DFT results

## Pd2Si (palladium silicide) (space group P-62m), (10-10) surface, outer planes as cut: Pd2Si/Pd/Si/Pd at depths of 0.0/1.5/1.9/2.2 Å
optB88-vdW//rev-vdW-DF2 results
remark: not checked against measurements
surface energy σ: 1.52 J m⁻²